DFT results

Q: What does detailed balance with unit sticking on rev-vdW-DF2 give for HCHO adsorbed on Si-terminated t-MoSi2(112) (remark: this method missed its lab check on binding energies)?
A: The log10 of the desorption rate constant in s⁻¹ (200 °C) is -0.7, the log10 of the desorption rate constant in s⁻¹ (300 °C) is 2.4 and the log10 of the desorption rate constant in s⁻¹ (400 °C) is 4.6.

Q: What does detailed balance with unit sticking on r2SCAN+rVV10//rev-vdW-DF2 give for Ir(C2H4)2Cp adsorbed on Al/Ir-terminated IrAl(110) (remark: the same calculation in rev-vdW-DF2 missed its lab check on binding energies)?
A: The log10 of the desorption rate constant in s⁻¹ (200 °C) is 9.2, the log10 of the desorption rate constant in s⁻¹ (300 °C) is 10.6 and the log10 of the desorption rate constant in s⁻¹ (400 °C) is 11.5.

Task: estimate the detailed balance with unit sticking on optB88-vdW//rev-vdW-DF2 result for CH3CHNCH3 adsorbed on the Al/Rh termination of RhAl(110) (remark: the same calculation in rev-vdW-DF2 missed its lab check on binding energies).
Answer: log10 of the desorption rate constant in s⁻¹ (200 °C) 6.8, log10 of the desorption rate constant in s⁻¹ (300 °C) 8.8 and log10 of the desorption rate constant in s⁻¹ (400 °C) 10.1

Task: estimate the detailed balance with unit sticking on RPBE//rev-vdW-DF2 result for adsorbed MoO2 on Mo(321) (remark: the same calculation in rev-vdW-DF2 missed its lab check on binding energies).
Answer: log10 of the desorption rate constant in s⁻¹ (200 °C) -46.4, log10 of the desorption rate constant in s⁻¹ (300 °C) -35.1 and log10 of the desorption rate constant in s⁻¹ (400 °C) -27.1

Task: estimate the detailed balance with unit sticking on rev-vdW-DF2 result for SiClI3 adsorbed on Si-terminated Mo3Si(110) (remark: this method missed its lab check on binding energies; some starts fell apart, so it may be short-lived).
Answer: log10 of the desorption rate constant in s⁻¹ (200 °C) -7.8, log10 of the desorption rate constant in s⁻¹ (300 °C) -3.5 and log10 of the desorption rate constant in s⁻¹ (400 °C) -0.5

Task: estimate the detailed balance with unit sticking on optB88-vdW//rev-vdW-DF2 result for Al(CH3)2F adsorbed on Al-terminated Al3Ti(110) (remark: the same calculation in rev-vdW-DF2 missed its lab check on binding energies; some starts fell apart, so it may be short-lived).
Answer: log10 of the desorption rate constant in s⁻¹ (200 °C) 4.1, log10 of the desorption rate constant in s⁻¹ (300 °C) 6.4 and log10 of the desorption rate constant in s⁻¹ (400 °C) 8.0

Q: What does detailed balance with unit sticking on r2SCAN+rVV10//rev-vdW-DF2 give for NO adsorbed on Ir(211) (remark: the same calculation in rev-vdW-DF2 missed its lab check on binding energies)?
A: The log10 of the desorption rate constant in s⁻¹ (200 °C) is -15.3, the log10 of the desorption rate constant in s⁻¹ (300 °C) is -9.9 and the log10 of the desorption rate constant in s⁻¹ (400 °C) is -6.1.

Task: estimate the detailed balance with unit sticking on rev-vdW-DF2 result for HCl adsorbed on Cu(111) (remark: this method missed its lab check on binding energies).
Answer: log10 of the desorption rate constant in s⁻¹ (200 °C) 11.7, log10 of the desorption rate constant in s⁻¹ (300 °C) 11.9 and log10 of the desorption rate constant in s⁻¹ (400 °C) 12.0

Q: What does detailed balance with unit sticking on rev-vdW-DF2 give for PF3 adsorbed on the Al/Ni termination of NiAl(110) (remark: this method missed its lab check on binding energies)?
A: The log10 of the desorption rate constant in s⁻¹ (200 °C) is 6.4, the log10 of the desorption rate constant in s⁻¹ (300 °C) is 8.1 and the log10 of the desorption rate constant in s⁻¹ (400 °C) is 9.2.

Q: What does detailed balance with unit sticking on rev-vdW-DF2 give for Al(acac)(CH3)2 adsorbed on Al/Sc-terminated Al3Sc(111) (acac: acetylacetonate) (remark: this method missed its lab check on binding energies)?
A: The log10 of the desorption rate constant in s⁻¹ (200 °C) is 4.1, the log10 of the desorption rate constant in s⁻¹ (300 °C) is 6.9 and the log10 of the desorption rate constant in s⁻¹ (400 °C) is 8.8.

Q: What does detailed balance with unit sticking on rev-vdW-DF2 give for Rh(C2H4)2Cp adsorbed on Rh(211) (remark: this method missed its lab check on binding energies; some starts fell apart, so it may be short-lived)?
A: The log10 of the desorption rate constant in s⁻¹ (200 °C) is -12.9, the log10 of the desorption rate constant in s⁻¹ (300 °C) is -7.4 and the log10 of the desorption rate constant in s⁻¹ (400 °C) is -3.5.

Q: What does detailed balance with unit sticking on optB88-vdW//rev-vdW-DF2 give for CH3NCH2 adsorption on Ni-terminated δ-Ni2Si(100), axes ordered b < a < c (remark: the same calculation in rev-vdW-DF2 missed its lab check on binding energies)?
A: The log10 of the desorption rate constant in s⁻¹ (200 °C) is 1.3, the log10 of the desorption rate constant in s⁻¹ (300 °C) is 3.9 and the log10 of the desorption rate constant in s⁻¹ (400 °C) is 5.7.